| formula | space group | theory | remark | ΔH_f [eV/atom] | measured |
|---|---|---|---|---|---|
| Ta₂HfW₃ | Cmmm | PBEsol | - | 0.03 | - |
| TiNbAu | P3̄m1 | HSE06 | - | -0.24 | - |
| Sc₄Zn₃AgSn₄ | Imm2 | r²SCAN+D3(BJ) | - | -0.50 | - |
| Pt2CuSi | P4/mmm | HSE06 | doubtful: it includes the strain energy of another functional's geometry | -0.48 | - |
| Cu₃BiS₂Te₂ | Cmm2 | PBEsol | - | 0.05 | - |
| SrZnInSi₂ | Imm2 | r2SCAN | - | -0.19 | - |
| B₂NP | P4̄m2 | PBEsol | - | -0.38 | - |
| Ga₂SbSe | R3̄m | HSE06 | - | -0.15 | - |
| cotunnite-type ZrO₂ | Pnma | RPA@r²SCAN | - | -3.62 | ZrO2 (phase not stated): formation enthalpy -1100.8 kJ/mol (298 K) |
| TaNb₃W₂Zn₂ | I4mm | PET-OMat-S (machine-learned potential) | - | 0.00 | - |
| CdCN₂ | R3̄m | PBEsol | - | 1.75 | - |
| Ge2N2O | Cc | LDA | doubtful: it includes the strain energy of another functional's geometry | -0.76 | - |
| ZrSnO₄ | I4̄m2 | LDA | doubtful: it includes the strain energy of another functional's geometry | -2.80 | - |
| Ta₃NbW₂ | P4/mmm | r²SCAN+rVV10 | - | -0.06 | - |
| Cs₂AgPbF₆ | Fm3̄m | HSE06 | - | -2.21 | - |
| ZrAuZn₂ | P4/mmm | LDA | - | -0.32 | - |
| ScTiP₂ | I4₁/amd | r2SCAN | - | -1.44 | - |
| In₃BP₃Sb | Amm2 | PET-OMat-S (machine-learned potential) | - | -0.03 | - |
| Lu₃MoO₆ | R3̄ | mBEEF | doubtful: it includes the strain energy of another functional's geometry | -3.29 | - |
| Mo6GaGe | Pm-3 | vdW-DF2 | doubtful: it includes the strain energy of another functional's geometry | 0.10 | - |
| BaScSe₂ | R3̄m | LDA | - | -1.86 | - |
| Y₂Hf₂O₇ | C2/m | BLYP | doubtful: it includes the strain energy of another functional's geometry | -3.75 | - |
| LuAuOSe | Cmme | rMS-RPBEl | doubtful: it includes the strain energy of another functional's geometry | -1.73 | - |
| Pb₂AlNbO₆ | Fm3̄m | r²SCAN+rVV10 | - | -2.42 | - |
| In₆P₃BiSb₂ | P3m1 | HSE06 | - | -0.18 | - |
| KTl₂TaSe₄ | I4̄2m | WC | - | -0.71 | - |
| ZnIr₂Se₄ | Fd3̄m | PBEsol | - | -0.36 | - |
| Mg2CdZn2Se5 | R3m | r2SCAN | - | -1.06 | - |
| CaScS₂ | R3̄m | OFR2 | - | -2.14 | - |
| NaICl₂ | P6₃/mmc | r²SCAN+D4 | doubtful: it includes the strain energy of another functional's geometry | -1.24 | - |
| SrAc₂S₂H₄ | I4/mmm | r2SCAN | - | -1.43 | - |
| NiHfN₂ | I4₁/amd | r2SCAN | not the ground state; doubtful | -0.86 | - |